Computed values

| Formula | System | Functional | Calculated maximum gap around the Fermi energy [eV] | Calculated occupied-unoccupied gap [eV] | experiment |
|---|---|---|---|---|---|
| cinnabar-type cadmium telluride | Au-on-Cd substitution (Au(Cd)), 1 in 12 | MS-B86bl | 0.351 | 0.000 | undoped CdTe (cubic, F-43m): band gap 1.45 eV |